Calculated properties

compound  symmetry  method  remark  ΔH_mix relative to CoNi2Si6 (Immm) and CoNi2Ge6 (Immm) [meV per atom]
CoNi2Si3Ge3  Imm2, #44  LDA  doubtful: it includes the strain energy of another functional's geometry  39.84